Crystal & Case & Functional & Complexity factor (n-type, 10²⁰ carriers/cm³, 300 K) & Ratio of the maximum n-type power factor along the best axis to the worst-axis power factor at the same carrier concentration and 300 K & Fermi surface complexity factor at 300 K for a hole concentration of 10²⁰ cm⁻³ & Best-to-worst-axis S²σ ratio at 300 K, at the hole concentration that maximizes the best-axis S²σ \\
\hline
CdI2-type HfSe2 & temperature: 300, doping: 20 & DFT-r2SCAN & 6.9 & 25.9 & 2.8 & 1.0 \\